| Crystal | Space group | Case | Method | Result |
|---|---|---|---|---|
| Hf4CN2 | P1 | - | r2SCAN | electronic density of states near the Fermi level (within about 0.4 eV) 0.278 states/eV per atom |
| LaCuGa | P31m | - | N12 | electronic density of states near the Fermi level (within about 0.4 eV) 0.648 states/eV per atom |
| Y5Zn2Bi | I4/mcm | In substituting for Zn, 1 in 8 | r2SCAN+SOC | electronic density of states near the Fermi level (within about 0.4 eV) 0.821 states/eV per atom |
| ordered Zr0.5Ti0.5F3 | R-3m | Zr-site Hf, on 1 of 4 sublattice sites | PBEsol | electronic density of states near the Fermi level (within about 0.4 eV) 0.466 states/eV per atom; net spin magnetisation per cell 0.000 μB; largest local spin magnetic moment μ_spin 1.216 μB |